DFT results

Pd migration in bulk Cu; r²SCAN (remark: this method missed its lab check); relative stability of substitutional Pd (energy above the lowest-energy Pd state there): 0.00 eV; energy of the Pd_Cu–V_Cu pair relative to the most stable Pd state there: 1.12 eV